According to B2GP-PLYP-D3(BJ)//ωB97X-D3(BJ), dissociative electron ionisation of an isolated Sc(NH2)3 molecule into Sc(NH2)2⁺, neutral NH2 and 2 outgoing electrons (remark: not checked against measurements) has a thermochemical onset at 0 K of 10.17 eV.